## C4H12I4N2 (space group P-1), external pressure of 9 GPa
evGW@r2SCAN results
calculated smallest direct gap: 3.539 eV

## AlGa5P4Sb2 (space group Pmm2)
GGA-PBEsol results
calculated smallest direct gap: 0.325 eV